DFT results

Crystal	System	Theory	Remark	Result
Ir(111) with a quarter monolayer of O adsorbed at fcc hollows in a (2×2) pattern	C atom (in C4F5; bonded to 2 F and C, and to Ir of the surface) of reacted hexafluorobutadiene (split into F (on Ir) and C4F5 (on Ir and O)), adsorbate coverage of 0.98 per nm²	r2SCAN on r2SCAN+rVV10 geometries	other products may be lower	Bader charge on C in the ground state 1.04 e; Q$_{Bader}$ of C (final state, incl. core-hole charge) 0.23 e; extra electrons in the adsorbate's Bader volumes with the core hole relative to the ground state (overestimate of charge transfer) 0.91
gaseous triethylantimony (SbEt3)	C atom (bonded to 2 H, C and Sb; one of 3 alike), molecule in vacuo	r2SCAN on r2SCAN+rVV10 geometries	-	Bader charge on C in the ground state -0.31 e; Q$_{Bader}$ of C (final state, incl. core-hole charge) -1.16 e